First-principles data

alpha-caesium lead chloride, free carriers (electrons); HSE06+SOC; highest power factor over relaxation time (with a coefficient of at least 100 microvolt per K, 900 K): 9.3 ×10¹⁰ W/(m K² s)